According to MS2, the (010) surface of Ga-I (film thickness 7.7 Å) (remark: doubtful) has a mean density of states in a window of roughly ±0.2 eV centred on E_F of 0.429 states/eV per atom.

According to PET-OMat-S (machine-learned potential), Al4SbAs3 (P-43m) has a shear modulus (VRH average) of 35.66 GPa, a VRH Young's modulus of 89.71 GPa, a largest normal-mode wavenumber at the simulation cell's Brillouin-zone center of 372.5 1/cm and an excess enthalpy over a mechanical mixture of F-43m AlAs and F-43m AlSb of 25.15 meV per atom.

According to PBE, F(O) (site 2 of 7) in Ge1 In1 O7 Sc1 Si1 (P1) (1 out of 21) has a lattice parameter a of 4.888 Å, a b-axis length of 5.553 Å, a cell length c of 5.547 Å, an average distance from the impurity site to its closest neighbour of 1.825 Å and a ΔV/V (per-atom volumes) of 2.419 %.

According to HSE06@PBE, the (11-20) surface of Cd1 Mg1 S1 Se1 (P3m1) (film thickness 6.3 Å) has an ionisation energy of 6.8 eV.

According to PBE, Mn substituting for Zn in Cd2ZnS3 (P3m1) (1 in 4) has a net spin magnetization integrated over the cell of 5 μB and a maximum local spin moment of 4.169 μB.

At the PBE level, v(Y)^0 in hexagonal YSi2 (24-atom supercell, Y-rich conditions) (remark: doubtful: it includes the strain energy of another functional's geometry) shows a formation energy E_f of 3.2 eV.

According to PET-OMat-S (machine-learned potential), Al(Zn) in Ga1 In1 O4 Zn1 (R3m) (1 out of 4) has a ΔE_sub of -2.8 eV.

According to AM05, S substituting for P in BaIr2P2 (I4/mmm) (1 in 10) has a mean density of states in a window of roughly ±0.4 eV centred on E_F of 0.461 states/eV per atom.

At the EAM (force field) level, the (101) surface of Al4 Cu1 Pt1 (P4/mmm) (film thickness 6.7 Å) shows a γ_surf of 0.6 J m-2.

At the PBE level, C1 Co4 (Pm-3m) shows a lattice parameter a of 3.728 Å, a density of 7.940 g/cm3, a mean nearest-neighbor separation of 2.018 Å and a mean nearest-neighbour (NN) distance of cobalt for a coordination number of 2 of 2.057 Å.

According to PBE, Al1 Cs1 H6 K1 Na1 (F-43m) has a harmonic mean of the directional hole effective masses of 0.962 m_e.

According to PBE, N(O) in Bi1 Ga1 O3 (R3c) (x_N = 16.7%) has a net spin magnetization integrated over the cell of 0.999 μB and a maximum local spin moment of 0.404 μB.

According to PBE+D3, Cd substituting for In (site 1 of 3) in In3GaSe3S (P3m1) (under +3% of biaxial strain in the (0001) plane (on the ordered crystal's own axes), 1 in 12) (remark: doubtful) has a net spin magnetization integrated over the cell of 0.000 μB and a maximum local spin moment of 0.000 μB.

According to PBE+D3(BJ), a 2D sheet of Bi1 Sb1 Se1 Te2 (R3m) (1-layer slab) (remark: doubtful) has a conduction band minimum below the vacuum level of 4.2 eV.

According to PW91, the (001) surface of FeSi-type PtAl (film thickness 9.7 Å) has a work function Φ of 4.5 eV.

According to r²SCAN, the (11-20) surface of Ti4C3N (R-3m) (7.6 Å film) has a mean density of states in a window of roughly ±0.2 eV centred on E_F of 0.300 states/eV per atom.